Computed values

DFT (r2SCAN) gives the (110) facet of orthorhombic RbIO₃ (space group Pmn2₁, No. 31) (slab thickness = 10.9 Å) an ionization energy of 5.9 eV.